Computed values

r²SCAN+U shifted to the HSE06 gap run on mullite-type Bi2Fe2Al2O9 finished: a-axis refractive index at 589 nm = 2.12, nb(589 nm) = 2.12, real part of the refractive index for E ∥ c at 589 nm = 2.11
r2SCAN run on Y6Cu5Au (Cmmm) finished: calculated band-gap energy = 0.00 eV
r²SCAN+U run on TlPbPuBr6 (P-31c) finished: 6s orbital population per Tl atom (occupied states) = 2.0, Tl 6s-band center vs. VBM (occupied states) = -3.83 eV, 6p orbital population per Tl atom (occupied states) = 0.7, 6s orbital population per Pb atom (occupied states) = 2.0, Pb 6s-band center vs. VBM (occupied states) = -6.73 eV, 6p orbital population per Pb atom (occupied states) = 1.3
r²SCAN+rVV10 run on La3FeSb (Pm-3m) finished: calculated band-gap energy = 0.00 eV